{"formula": "reduced-density amorphous InGaZnO₄ (ρ = 4.75 g cm⁻³)", "case": "O atom (bonded to 1 In, 1 Ga and 1 Zn; 3.42 Å from the defect) at interstitial H (charge -1; as H on metal; nearest metals Zn at 1.7 Å, In at 1.9 Å, In at 3.4 Å, Zn at 3.5 Å and Ga at 3.5 Å)", "xc": "DFT-r2SCAN", "remark": "such values missed their lab check; a learned potential made the glass; usually not the lowest form at this charge; includes a lasting rearrangement of the glass", "quadrupole coupling C_Q of ¹⁷O [MHz]": 4.66, "field-gradient asymmetry η": 0.61}